Calculated properties

* CsLuO2 [P63/mmc]: r²SCANh E_f -2.9 eV atom⁻¹